DFT results

1. ScYCS [R3m, rhombohedral], (11-20)-oriented surface, 3.6 Å slab: DFT-r2SCAN surface energy 1.3 J/m²
2. SnRuCa [P4/nmm, tetragonal], (100)-oriented surface, 13.5 Å slab: DFT-HSE06 (remark: doubtful: it includes the strain energy of another functional's geometry) surface energy 1.3 J/m²
3. Rh8Cu [I4/mmm], (110) surface, 11.3 Å film: mBEEF (remark: doubtful: it includes the strain energy of another functional's geometry) surface energy 2.3 J/m²
4. ZnCaBa [P4/nmm, tetragonal], (110)-oriented surface, 10.9 Å slab: DFT-r2SCAN surface energy 0.5 J/m²